Relaxed structures from a DFT study of Zn on Hf's site near the interface of amorphous HfO2 on amorphous InGaZn4O7

They can include metastable forms and reference structures, such as a clean host or a free molecule. Learned potentials proposed many of the starting structures, and made any amorphous part.

A periodic cell (Ga11Hf39In11O157Zn45, charge +1, net moment 1 μB), relaxed in r2SCAN:
263
Lattice="11 0 0 0 11 0 0 0 26.5684" pbc="T T T"
O 4.377 8.56 0.132
O 10.938 7.077 0.539
O 2.933 6.428 0.651
In 1.496 2.463 0.814
O 9.719 9.463 0.845
O 6.761 8.933 0.915
Zn 0.174 10.742 1.029
Zn 7.334 7.073 1.107
O 6.169 5.513 1.306
Zn 5.889 1.756 1.421
Zn 2.852 8.328 1.447
O 1.282 4.422 1.456
O 1.847 9.915 1.549
O 5.157 10.942 1.515
In 7.989 10.48 1.556
O 10.87 1.538 1.995
Zn 4.423 5.986 1.966
Zn 3.321 0.017 2.17
Zn 10.174 7.903 2.168
O 7.808 1.415 2.268
O 2.632 1.829 2.462
Zn 5.538 9.114 2.515
O 5.402 3.207 2.574
Ga 9.309 2.331 2.74
O 8.903 4.096 2.662
Zn 6.928 4.331 2.685
O 8.429 7.229 2.772
O 4.237 7.771 2.872
Zn 1.469 5.137 3.2
O 3.448 5.392 3.607
O 0.124 6.485 3.64
O 7.054 9.937 3.57
Zn 0.987 1.812 3.697
In 3.738 3.186 3.732
O 10.257 9.147 3.903
O 4.004 10.556 4.02
In 9.054 5.681 4.106
Zn 5.803 0.218 4.381
O 1.72 3.495 4.437
Zn 8.211 8.651 4.42
O 9.963 1.856 4.489
O 7.098 4.861 4.611
Ga 3.623 7.023 4.598
O 2.195 8.33 4.585
Zn 10.142 10.918 4.698
Ga 0.406 7.933 4.762
O 5.039 2.043 5.029
O 1.272 0.278 5.097
Ga 2.742 10.011 5.169
Zn 6.373 3.348 5.469
O 8.281 7.178 5.663
O 5.054 7.366 5.711
Zn 1.061 4.666 5.912
O 10.061 4.943 5.852
Zn 9.573 3.049 6.079
Zn 6.535 6.128 6.075
O 8.917 10.395 6.109
O 2.387 6.077 6.27
O 6.026 10.835 6.389
Ga 1.184 1.334 6.645
O 0.092 7.923 6.575
O 7.782 2.414 6.731
Zn 5.383 8.972 6.732
Zn 4.684 1.289 6.763
Ga 7.708 0.498 6.935
O 0.46 2.978 6.936
O 5.365 4.498 6.876
O 3.308 9.481 6.886
In 9.477 6.552 7.313
O 2.861 1.128 7.398
Zn 10.205 9.559 7.36
Zn 3.726 5.297 7.476
Zn 2.006 7.656 7.539
O 0.115 0.291 7.738
O 7.644 5.518 7.973
In 6.605 3.647 8.409
O 6.367 8.344 8.352
O 5.249 2.017 8.497
Ga 2.68 10.454 8.458
Zn 0.652 3.87 8.723
O 10.677 5.543 8.736
O 7.735 0.271 8.754
O 9.412 8.395 8.766
O 1.485 9.076 8.843
O 2.612 4.156 8.881
O 3.51 6.896 8.853
Zn 3.332 2.368 9.185
Zn 4.646 8.362 9.437
Ga 0.259 0.925 9.47
Zn 5.801 0.532 9.577
In 6.738 6.463 9.59
O 4.232 10.263 9.575
O 2.068 0.771 9.829
In 7.729 9.344 9.814
O 10.742 2.599 9.896
O 5.354 4.902 10.028
In 10.95 8.935 10.291
O 7.382 3.118 10.417
In 3.293 5.5 10.449
O 10.13 10.886 10.438
Zn 8.306 1.366 10.451
Ga 10.285 5.89 10.469
O 8.431 6.118 10.878
O 6.066 8.002 10.861
O 4.046 2.159 11.029
O 6.938 -0.001 11.096
O 0.541 7.099 11.061
Zn 5.576 3.372 11.361
In 3.376 0.035 11.482
O 8.957 8.879 11.547
Zn 8.41 4.265 11.656
O 10.41 4.555 11.767
Zn 10.805 2.634 11.862
O 1.624 9.815 11.884
O 2.271 4.613 12.106
O 3.704 6.909 12.111
Zn 2.049 7.957 12.146
O 9.106 1.614 12.345
Zn 9.411 10.63 12.294
Zn 2.762 2.699 12.463
Zn 8.285 7.358 12.52
Ga 5.165 7.977 12.56
O 4.739 9.783 12.559
Zn 6.394 10.845 12.932
Zn 0.53 5.547 13.084
O 1.007 1.792 13.157
O 5.123 4.058 13.156
O 3.774 1.033 13.409
O 6.536 7.063 13.435
Zn 1.053 10.806 13.55
O 8.162 4.126 13.591
Zn 3.485 5.22 13.592
O 6.554 1.663 13.773
O 1.289 7.265 13.776
Ga 8.295 2.295 13.918
O 9.522 6.649 13.87
Zn 6.448 5.109 14.043
O 10.211 10.081 14.004
O 7.171 9.667 14.328
Zn 10.573 8.167 14.426
O 2.956 3.254 14.47
Zn 4.14 10.325 14.518
O 10.957 4.304 14.643
Hf 4.828 2.3 14.688
O 4.543 8.306 14.732
O 2.215 9.951 14.846
Hf 1.147 2.769 15.078
O 9.392 1.562 15.233
Hf 9.252 5.232 15.315
O 3.101 5.97 15.36
Hf 2.466 7.917 15.401
Hf 8.692 10.43 15.423
Hf 6.493 7.919 15.507
O 7.3 5.99 15.645
O 4.62 0.743 16.04
O 5.168 3.889 15.965
O 8.729 8.525 16.115
O 8.155 3.731 16.218
O 0.538 8.071 16.171
O 7.325 0.661 16.343
O 1.081 1.276 16.4
O 1.824 3.695 16.826
Zn 2.149 10.624 16.782
Hf 3.458 4.882 17.042
O 5.329 6.586 16.977
O 5.954 9.146 17.009
O 9.773 5.913 17.127
O 2.965 8.835 17.16
Hf 8.618 2.041 17.263
O 9.751 10.599 17.306
Hf 6.613 4.756 17.384
Hf 5.812 0.131 17.644
Hf 10.203 7.871 17.622
O 10.158 0.782 18.101
O 10.19 3.291 18.154
Hf 4.479 7.96 18.177
O 2.343 0.803 18.303
Hf 1.042 2.394 18.345
O 7.245 2.98 18.379
O 4.877 4.317 18.449
O 2.981 6.328 18.358
O 7.553 0.403 18.828
O 7.66 5.833 18.785
O 8.589 8.533 18.835
O 0.106 9.222 18.891
O 4.748 9.906 18.959
O 5.141 1.519 19.196
Hf 9.541 5.047 19.211
O 0.173 6.587 19.156
O 2.293 3.811 19.267
Hf 9.302 10.411 19.573
O 5.562 7.38 19.83
Hf 4.199 3.271 20.049
Hf 1.784 5.655 20.114
Hf 7.21 1.995 20.33
Hf 7.607 7.574 20.264
O 0.623 1.965 20.364
O 8.61 3.658 20.46
Hf 1.109 8.9 20.534
O 2.391 10.434 20.52
Hf 4.378 0.005 20.551
O 9.014 1.135 20.692
O 10.932 4.614 20.748
O 2.663 7.55 20.713
O 8.982 6.352 20.94
O 5.887 3.432 21.093
O 10.844 10.405 21.113
O 3.383 1.721 21.167
O 3.556 4.992 21.212
O 8.356 9.455 21.216
O 6.205 0.468 21.379
Hf 10.052 2.708 21.504
Hf 4.655 7.337 21.682
Hf 1.586 0.843 21.806
O 4.67 9.438 21.864
O 10.94 7.936 22.05
O 6.676 7.971 22.151
O 1.366 5.853 22.325
Hf 10.171 5.845 22.502
O 7.782 2.45 22.647
O 5.758 5.858 22.624
Hf 6.542 9.997 22.718
O 1.676 3.123 22.843
Hf 9.87 9.815 22.85
O 10.828 1.169 22.92
O 1.638 9.639 22.919
Hf 6.522 4.029 22.971
Hf 2.889 4.571 23.131
O 10.264 3.885 23.196
O 3.569 7.243 23.378
Hf 1.535 7.637 23.446
O 8.253 5.436 23.461
O 8.26 10.835 23.515
O 4.594 3.439 23.613
O 2.412 0.924 23.734
O 8.824 8.211 23.76
Hf 7.082 7.042 24.086
O 5.697 0.543 24.197
Hf 0.476 2.439 24.483
O 10.938 6.678 24.471
O 6.034 8.851 24.502
Hf 7.733 1.456 24.624
O 10.778 9.64 24.708
Hf 4.057 1.829 24.838
O 2.424 5.625 24.833
Zn 9.099 4.1 24.908
Hf 1.84 10.385 24.932
O 7.156 3.516 24.969
O 9.517 2.035 25.109
O 5.583 6.062 25.243
O 2.135 8.376 25.259
O 2.362 2.891 25.508
Hf 3.891 7.102 25.474
Hf 9.836 8.062 25.636
O 10.94 4.076 25.728
O 3.639 10.979 25.763
O 8.17 6.979 25.903
O 0.827 0.832 26.013
Hf 5.533 10.132 26.072
O 7.261 0.334 26.284
Zn 5.889 4.354 26.269
O 5.073 2.561 26.376
Hf 1.07 5.598 26.398

A periodic cell (Ga11Hf39In11O157Zn45, charge +2), relaxed in r2SCAN:
263
Lattice="11 0 0 0 11 0 0 0 26.5684" pbc="T T T"
O 4.377 8.563 0.121
O 10.926 7.074 0.545
O 2.927 6.426 0.65
In 1.468 2.471 0.821
O 6.734 8.919 0.939
O 9.701 9.458 0.866
Zn 0.148 10.746 1.031
Zn 7.327 7.07 1.123
O 6.164 5.507 1.314
Zn 5.906 1.75 1.417
Zn 2.849 8.326 1.443
O 1.262 4.429 1.454
O 1.855 9.929 1.474
O 5.166 10.939 1.507
In 7.976 10.469 1.578
O 10.853 1.535 2.001
Zn 4.411 5.987 1.97
Zn 3.316 0.024 2.143
Zn 10.16 7.895 2.178
O 7.792 1.414 2.27
O 2.625 1.827 2.454
Zn 5.514 9.115 2.544
O 5.391 3.204 2.554
O 8.886 4.095 2.669
Zn 6.918 4.328 2.7
Ga 9.294 2.329 2.752
O 8.411 7.228 2.777
O 4.217 7.766 2.871
Zn 1.455 5.14 3.197
O 3.443 5.382 3.601
O 0.111 6.489 3.638
O 7.042 9.935 3.576
Zn 0.977 1.812 3.699
In 3.724 3.185 3.73
O 10.248 9.147 3.906
O 4 10.547 3.993
In 9.045 5.685 4.113
Zn 5.792 0.224 4.384
O 1.707 3.497 4.427
O 9.953 1.854 4.495
Zn 8.211 8.679 4.465
O 7.082 4.857 4.609
Ga 3.6 7.006 4.619
O 2.186 8.334 4.57
Zn 10.146 10.918 4.708
Ga 0.4 7.934 4.763
O 5.032 2.05 5.017
O 1.271 0.28 5.089
Ga 2.741 10.011 5.158
Zn 6.375 3.341 5.491
O 8.269 7.171 5.665
O 5.053 7.369 5.699
Zn 1.058 4.671 5.908
O 10.057 4.947 5.853
Zn 9.572 3.051 6.089
Zn 6.525 6.127 6.083
O 8.9 10.371 6.096
O 2.397 6.085 6.245
O 6.016 10.84 6.383
Ga 1.181 1.338 6.64
O 0.09 7.922 6.575
O 7.779 2.41 6.725
Zn 5.374 8.971 6.732
Zn 4.679 1.297 6.76
Ga 7.704 0.493 6.929
O 0.463 2.986 6.93
O 5.364 4.505 6.874
O 3.302 9.481 6.876
In 9.474 6.554 7.319
O 2.858 1.128 7.387
Zn 10.206 9.561 7.365
Zn 3.72 5.301 7.479
Zn 2.003 7.666 7.54
O 0.095 0.304 7.724
O 7.64 5.52 7.968
O 6.364 8.347 8.345
In 6.598 3.655 8.421
O 5.24 2.025 8.494
Ga 2.68 10.46 8.454
O 7.733 0.273 8.746
Zn 0.651 3.874 8.722
O 10.687 5.555 8.734
O 3.5 6.905 8.843
O 9.408 8.396 8.765
O 1.474 9.091 8.839
O 2.613 4.163 8.874
Zn 3.327 2.374 9.187
Zn 4.646 8.366 9.433
Ga 0.256 0.93 9.46
Zn 5.799 0.535 9.569
In 6.742 6.47 9.589
O 4.229 10.267 9.571
O 2.066 0.781 9.819
In 7.728 9.351 9.814
O 10.736 2.604 9.886
O 5.354 4.91 10.022
In 10.943 8.939 10.293
Zn 8.307 1.37 10.447
O 7.38 3.124 10.417
In 3.291 5.512 10.446
O 10.132 10.891 10.432
Ga 10.291 5.898 10.467
O 8.436 6.127 10.873
O 6.069 8.012 10.855
O 4.044 2.168 11.034
O 6.935 0.007 11.085
O 0.545 7.109 11.068
Zn 5.577 3.383 11.364
In 3.373 0.043 11.48
O 8.96 8.891 11.547
Zn 8.416 4.273 11.649
O 10.415 4.564 11.762
Zn 10.804 2.642 11.852
O 1.631 9.835 11.913
O 2.272 4.63 12.101
O 3.709 6.92 12.102
Zn 2.06 7.974 12.147
O 9.106 1.619 12.339
Zn 9.431 10.64 12.296
Zn 2.755 2.713 12.452
Zn 8.293 7.368 12.517
Ga 5.171 7.983 12.554
O 4.748 9.791 12.556
Zn 6.411 10.85 12.922
O 1.011 1.804 13.14
Zn 0.532 5.569 13.079
O 5.129 4.071 13.156
O 3.762 1.029 13.412
O 6.542 7.077 13.433
O 8.168 4.134 13.585
Zn 3.485 5.233 13.592
Zn 1.064 10.829 13.588
O 6.548 1.671 13.764
O 1.307 7.289 13.78
Ga 8.29 2.302 13.907
O 9.534 6.659 13.863
Zn 6.458 5.123 14.028
O 10.22 10.089 14.011
O 7.175 9.678 14.326
O 2.963 3.263 14.442
Zn 10.584 8.178 14.416
Zn 4.166 10.32 14.501
O 10.962 4.321 14.639
Hf 4.828 2.31 14.682
O 4.539 8.314 14.732
O 2.238 9.985 14.893
Hf 1.148 2.781 15.062
O 9.379 1.566 15.226
Hf 9.258 5.241 15.309
O 3.099 5.977 15.369
Hf 2.463 7.925 15.424
Hf 8.694 10.435 15.425
Hf 6.506 7.923 15.504
O 7.305 5.992 15.639
O 4.618 0.738 16.027
O 5.166 3.886 15.971
O 8.714 8.521 16.116
O 8.162 3.74 16.214
O 0.535 8.062 16.17
O 1.014 1.238 16.306
O 7.333 0.665 16.351
O 1.865 3.642 16.814
Zn 2.251 10.754 16.769
Hf 3.464 4.874 17.04
O 5.343 6.594 16.975
O 5.952 9.155 16.997
O 9.779 5.91 17.128
O 2.965 8.879 17.172
Hf 8.646 2.059 17.256
O 9.737 10.583 17.314
Hf 6.617 4.758 17.377
Hf 5.818 0.136 17.639
Hf 10.194 7.872 17.615
O 10.167 0.763 18.1
O 10.205 3.276 18.15
Hf 4.489 7.972 18.168
O 2.451 0.853 18.305
Hf 1.108 2.316 18.332
O 2.976 6.341 18.341
O 7.254 2.978 18.371
O 4.883 4.324 18.453
O 7.553 0.392 18.836
O 7.673 5.824 18.79
O 8.584 8.524 18.846
O 0.094 9.218 18.886
O 4.778 9.898 18.964
O 5.162 1.522 19.204
Hf 9.56 5.017 19.196
O 0.175 6.589 19.165
O 2.298 3.808 19.256
Hf 9.293 10.403 19.573
O 5.556 7.362 19.822
Hf 4.192 3.254 20.033
Hf 1.789 5.646 20.101
Hf 7.604 7.535 20.249
Hf 7.207 1.987 20.312
O 0.633 1.94 20.368
Hf 4.367 0 20.539
O 8.614 3.641 20.462
Hf 1.094 8.873 20.517
O 2.401 10.377 20.589
O 9.006 1.122 20.706
O 10.941 4.601 20.744
O 2.661 7.535 20.72
O 8.979 6.327 20.957
O 5.883 3.421 21.092
O 10.844 10.386 21.114
O 3.375 1.711 21.172
O 3.559 4.986 21.208
O 8.342 9.455 21.233
O 6.198 0.465 21.38
Hf 10.064 2.688 21.488
Hf 4.65 7.333 21.671
Hf 1.586 0.815 21.809
O 4.69 9.421 21.853
O 6.684 7.937 22.139
O 10.941 7.924 22.053
O 1.363 5.845 22.326
Hf 10.184 5.833 22.493
O 5.758 5.847 22.634
O 7.774 2.439 22.674
Hf 6.578 9.967 22.668
O 10.829 1.158 22.929
O 1.685 3.125 22.864
Hf 9.89 9.802 22.86
Hf 6.501 4.012 22.958
O 1.59 9.643 22.971
Hf 2.897 4.58 23.123
O 10.273 3.869 23.186
O 3.57 7.236 23.379
Hf 1.537 7.629 23.45
O 8.256 5.404 23.497
O 8.269 10.817 23.528
O 4.593 3.433 23.618
O 2.404 0.917 23.752
O 8.832 8.186 23.758
Hf 7.08 7.038 24.087
O 5.699 0.556 24.213
Hf 0.491 2.434 24.479
O 10.943 6.674 24.48
O 6.053 8.853 24.486
Hf 7.714 1.424 24.618
O 10.754 9.648 24.748
Hf 4.045 1.82 24.829
O 2.426 5.617 24.834
Zn 9.091 4.062 24.873
O 7.142 3.498 24.984
Hf 1.825 10.376 24.967
O 9.5 2.065 25.111
O 5.584 6.06 25.254
O 2.13 8.364 25.268
O 2.374 2.88 25.53
Hf 3.885 7.092 25.475
Hf 9.831 8.056 25.643
O 10.945 4.069 25.715
O 3.642 10.984 25.771
O 8.144 7.001 25.919
O 0.801 0.845 26.014
Hf 5.533 10.129 26.048
O 7.268 0.308 26.291
Zn 5.895 4.365 26.271
O 5.106 2.567 26.377
Hf 1.061 5.601 26.391

A periodic cell (Ga11Hf39In11O157Zn45), relaxed in r2SCAN:
263
Lattice="11 0 0 0 11 0 0 0 26.5684" pbc="T T T"
O 4.358 8.558 0.121
O 10.919 7.067 0.54
O 2.92 6.413 0.633
In 1.466 2.467 0.814
O 6.744 8.927 0.901
O 9.694 9.457 0.855
Zn 0.143 10.741 1.04
Zn 7.315 7.066 1.101
O 6.15 5.505 1.305
Zn 5.872 1.748 1.405
O 1.254 4.427 1.444
Zn 2.827 8.318 1.417
O 1.828 9.912 1.528
In 7.962 10.479 1.549
O 5.139 10.933 1.512
O 10.847 1.535 2.009
Zn 4.399 5.981 1.95
Zn 3.301 0.013 2.156
Zn 10.151 7.89 2.166
O 7.787 1.406 2.282
O 2.611 1.825 2.457
Zn 5.517 9.108 2.498
O 5.386 3.192 2.57
O 8.881 4.086 2.674
Zn 6.905 4.325 2.688
Ga 9.286 2.322 2.757
O 8.407 7.219 2.772
O 4.213 7.767 2.858
Zn 1.451 5.133 3.188
O 3.432 5.388 3.601
O 0.106 6.476 3.639
O 7.032 9.923 3.565
Zn 0.971 1.807 3.7
In 3.722 3.179 3.728
O 10.244 9.14 3.898
O 3.982 10.559 4.009
In 9.031 5.676 4.113
Zn 5.784 0.21 4.375
O 1.703 3.493 4.431
Zn 8.195 8.651 4.431
O 9.947 1.847 4.503
O 7.073 4.853 4.615
Ga 3.616 7.02 4.588
O 2.182 8.324 4.588
Zn 10.131 10.907 4.708
Ga 0.391 7.925 4.756
O 5.022 2.039 5.031
O 1.257 0.27 5.099
Ga 2.732 10.007 5.168
Zn 6.359 3.338 5.481
O 8.264 7.169 5.666
O 5.046 7.361 5.7
Zn 1.047 4.668 5.911
O 10.044 4.937 5.853
Zn 9.562 3.044 6.093
Zn 6.519 6.119 6.087
O 8.903 10.367 6.109
O 2.378 6.068 6.276
O 6.018 10.827 6.379
Ga 1.169 1.334 6.644
O 0.075 7.907 6.565
O 7.77 2.402 6.733
Zn 5.375 8.961 6.741
Zn 4.677 1.279 6.767
Ga 7.701 0.481 6.934
O 0.459 2.985 6.935
O 5.349 4.489 6.887
O 3.318 9.477 6.876
In 9.463 6.55 7.322
O 2.848 1.117 7.385
Zn 10.22 9.553 7.373
Zn 3.709 5.287 7.494
Zn 1.997 7.649 7.533
O 0.062 0.323 7.725
O 7.627 5.511 7.975
In 6.588 3.638 8.423
O 6.361 8.334 8.354
Ga 2.683 10.451 8.45
O 5.234 2.004 8.503
Zn 0.648 3.863 8.732
O 10.664 5.528 8.734
O 7.715 0.257 8.751
O 9.413 8.385 8.766
O 1.438 9.104 8.772
O 2.608 4.152 8.897
O 3.496 6.9 8.861
Zn 3.325 2.364 9.203
Ga 0.247 0.92 9.467
Zn 4.653 8.352 9.46
Zn 5.799 0.523 9.593
In 6.741 6.448 9.61
O 4.224 10.254 9.569
O 2.061 0.772 9.816
In 7.734 9.332 9.818
O 10.731 2.593 9.9
O 5.345 4.89 10.04
In 10.972 8.936 10.301
O 7.378 3.103 10.419
O 10.104 10.888 10.428
Zn 8.316 1.354 10.459
In 3.28 5.517 10.47
Ga 10.304 5.883 10.477
O 8.446 6.098 10.876
O 6.07 7.985 10.871
O 4.052 2.128 11.039
O 0.577 7.086 11.027
O 6.951 10.992 11.102
Zn 5.572 3.362 11.378
In 3.367 0.01 11.489
O 8.976 8.859 11.54
Zn 8.421 4.247 11.658
O 10.424 4.54 11.767
O 1.591 9.781 11.779
Zn 10.797 2.614 11.871
O 2.285 4.594 12.111
O 3.705 6.911 12.131
Zn 2.034 7.954 12.218
Zn 9.389 10.614 12.299
O 9.1 1.601 12.374
Zn 2.77 2.685 12.468
Zn 8.31 7.343 12.522
O 4.767 9.774 12.52
Ga 5.174 7.964 12.603
Zn 6.401 10.854 12.946
O 1.025 1.742 13.119
Zn 0.541 5.486 13.12
O 5.115 4.035 13.174
O 3.813 1.001 13.427
O 6.575 7.041 13.425
Zn 1.044 10.769 13.499
O 8.158 4.114 13.582
Zn 3.468 5.217 13.619
O 6.559 1.666 13.808
O 1.271 7.188 13.8
O 9.52 6.629 13.887
Ga 8.308 2.294 13.968
Zn 6.452 5.101 14.036
O 10.229 10.055 13.991
O 7.233 9.681 14.313
Zn 10.589 8.137 14.444
O 2.939 3.209 14.456
O 2.271 9.749 14.533
Zn 4.149 10.279 14.483
O 10.928 4.229 14.63
Hf 4.819 2.301 14.702
O 4.644 8.3 14.714
Hf 1.127 2.674 15.081
O 9.47 1.564 15.247
Hf 9.263 5.202 15.318
O 3.131 6 15.364
Hf 2.451 7.975 15.436
Hf 8.743 10.441 15.429
Hf 6.546 7.915 15.511
O 7.31 5.965 15.642
O 5.147 3.888 15.971
O 4.57 0.713 16.108
O 8.77 8.528 16.11
O 8.148 3.696 16.197
O 0.563 8.061 16.201
O 7.361 0.691 16.318
O 1.252 1.21 16.401
O 1.788 3.709 16.764
Hf 3.412 4.9 17.046
O 5.383 6.628 16.979
O 6.041 9.17 17.01
Zn 2.728 0.015 17.076
O 9.768 5.916 17.119
O 3.067 9.053 17.087
Hf 8.676 2.058 17.313
O 9.786 10.6 17.318
Hf 6.607 4.758 17.38
Hf 10.213 7.875 17.637
Hf 5.913 0.135 17.656
O 10.247 0.775 18.097
Hf 4.499 7.998 18.14
O 10.201 3.293 18.184
Hf 1.188 2.335 18.302
O 2.977 6.446 18.275
O 7.303 3.034 18.404
O 4.859 4.329 18.43
O 2.834 1.305 18.586
O 7.643 0.452 18.799
O 7.659 5.852 18.784
O 8.592 8.562 18.832
O 0.111 9.216 18.927
O 4.781 9.938 18.932
O 0.159 6.586 19.143
O 5.311 1.53 19.244
O 2.28 3.935 19.166
Hf 9.541 5.026 19.193
Hf 9.338 10.429 19.582
O 5.548 7.422 19.812
Hf 4.121 3.171 19.941
Hf 1.77 5.677 20.112
Hf 7.606 7.578 20.238
O 0.681 1.968 20.358
Hf 7.201 2.029 20.365
Hf 4.369 0.038 20.518
O 8.614 3.69 20.522
Hf 1.113 8.905 20.568
O 2.4 10.414 20.563
O 9.037 1.163 20.696
O 10.943 4.629 20.739
O 2.665 7.546 20.712
O 8.989 6.377 20.928
O 5.811 3.441 21.055
O 10.857 10.418 21.133
O 3.49 4.916 21.186
O 8.374 9.47 21.22
O 3.433 1.714 21.277
O 6.221 0.44 21.36
Hf 10.113 2.713 21.465
Hf 4.641 7.386 21.671
Hf 1.603 0.842 21.82
O 4.667 9.458 21.844
O 10.93 7.945 22.073
O 6.679 7.974 22.131
O 1.348 5.861 22.324
Hf 10.147 5.839 22.485
O 7.66 2.422 22.644
O 5.703 5.881 22.616
Hf 6.543 9.994 22.7
O 1.628 3.105 22.828
O 10.812 1.167 22.914
Hf 6.45 4.034 22.926
Hf 9.857 9.834 22.858
O 1.63 9.633 22.965
Hf 2.857 4.545 23.09
O 10.234 3.879 23.18
O 8.223 5.445 23.428
O 3.557 7.303 23.377
Hf 1.516 7.626 23.47
O 8.241 10.843 23.525
O 4.561 3.442 23.623
O 2.352 0.934 23.781
O 8.802 8.223 23.77
Hf 7.067 7.04 24.073
O 5.663 0.537 24.2
Hf 0.443 2.425 24.482
O 10.907 6.667 24.481
O 6.013 8.845 24.492
Hf 7.684 1.475 24.606
O 10.746 9.65 24.731
Hf 4.022 1.827 24.838
O 2.405 5.641 24.796
O 7.129 3.537 24.948
Zn 9.067 4.104 24.879
Hf 1.806 10.373 24.965
O 9.479 2.037 25.089
O 5.57 6.064 25.24
O 2.09 8.358 25.296
O 2.333 2.905 25.512
Hf 3.881 7.101 25.455
Hf 9.812 8.056 25.636
O 10.91 4.076 25.716
O 3.616 10.979 25.775
O 8.15 6.967 25.898
O 0.791 0.838 26.033
Hf 5.514 10.132 26.053
O 7.225 0.351 26.288
Zn 5.873 4.354 26.255
O 5.049 2.562 26.371
Hf 1.05 5.597 26.37
